DFT results

Formula & Symmetry & System & Functional & Remark & Result & experiment \\
\hline
NiCu₂Al & F4̄3m & P = 1.5 GPa & PET-MAD-S 1.6 (machine-learned potential) & without LO-TO splitting & highest zone-center phonon frequency 323 cm-1 & - \\
GaAl2Sb3 & P3m1 & - & SevenNet-0 (machine-learned potential) & - & volume 30.2 Å³/atom & - \\
Al₂PAs & P3m1 & - & GGA-PBEsol & - & mean electron effective mass 0.32 m_e & - \\
Os₂Si₃ & Pbcn & ε_biax = +3% in the (001) plane & r²SCAN & - & calculated smallest direct gap 1.308 eV & unstrained Os2Si3 (Pbcn): band gap 2.3 eV (direct, approximate) \\